Crystal & Space group & System & Method & Remark & Result \\
\hline
Ge1 Ni5 S2 & I4/mmm, No. 139 & - & LDA & - & density of states within about 0.4 eV of the Fermi level 0.600 states/eV per atom \\
La2 Sb1 & P4/nmm, No. 129 & neutral La vacancy defect (5-fold site), 24 atoms per supercell & PBEsol & - & density of states within about 0.4 eV of the Fermi level 1.170 states/eV per atom \\
Al9 Mo3 Ti4 & P4/mmm, No. 123 & - & PBEsol & - & density of states within about 0.4 eV of the Fermi level 0.648 states/eV per atom \\
Y6C2PS3 & C2/m & Si substituting for C, 1 in 6 & HSE06 & - & density of states within about 0.4 eV of the Fermi level 0.145 states/eV per atom \\
Al7 Ti1 & C2/m, No. 12 & neutral Al vacancy defect (site 4 of 4), 32 atoms per supercell & PBEsol & - & density of states within about 0.4 eV of the Fermi level 0.526 states/eV per atom \\
S8 Sn1 V1 W2 & Cm, No. 8 & Mo at the W position (site 1 of 2), substituted fraction x = 1/4 & rVV10 & - & density of states within about 0.4 eV of the Fermi level 0.481 states/eV per atom \\
C6 Ti2 V3 Zr1 & P$\bar{1}$, No. 2 & - & r2SCAN & - & density of states within about 0.4 eV of the Fermi level 0.396 states/eV per atom \\
Cu2 Ni1 Pt1 & I$\bar{4}$m2, No. 119 & - & HSE06 & doubtful: the average over energy may be far from the value at the Fermi level itself, and can even change the other way & density of states within about 0.4 eV of the Fermi level 0.572 states/eV per atom \\
Ga1 Rh5 S8 & F222, No. 22 & - & r²SCAN+rVV10 & - & density of states within about 0.4 eV of the Fermi level 0.490 states/eV per atom \\
ScPd9Ag2 & P4/mmm & Cd substituting for Ag, 1 in 8 & r2SCAN & - & density of states within about 0.4 eV of the Fermi level 0.796 states/eV per atom \\
S4 Te4 V1 W3 & P3m1, No. 156 & Se at the Te position (site 2 of 4), substituted fraction x = 1/16 & r²SCAN+D3(BJ) & - & density of states within about 0.4 eV of the Fermi level 0.147 states/eV per atom; spin polarisation near the Fermi level -29.25 %; net spin moment of the cell 3.818 μB; largest spin moment on one atom 0.988 μB \\
In1 N1 Sc2 Y1 & P4/mmm, No. 123 & - & LDA & - & density of states within about 0.4 eV of the Fermi level 0.484 states/eV per atom \\